Computed values

crystal  symmetry  system  method  remark  nearest-neighbor Li-O distance (charge state +1) [Å]  nearest-neighbor Li-O distance (charge state 0) [Å]
ordered PbZr0.5Ti0.5O3  #160  point defect Li_i  DFT-HSE06  this charge state isn't settled  1.97  1.98